Calculated properties

YIn3N4 in Pm-3m, on the lattice of ScIn3N4 / PET-OMAD-S (machine-learned potential) / compression modulus: 221 GPa
Ba3IrO5 in Immm / MACE-MPA-0 (machine-learned potential) / compression modulus: 91 GPa